Calculated properties

* AbA BcB-stacked Janus bilayer MoSSe (Se-Mo-S/S-Mo-Se), 1 GPa pressure applied perpendicular to the layers, first letter is the lowest site, anion sites in capitals: HSE06 on r2SCAN+rVV10 geometries (remark: not checked against measurements) VB splitting at K (top two bands) 80 meV, ⟨φ⟩_top − ⟨φ⟩_bottom (layer averages of the electrostatic potential at the atoms) -75.0 mV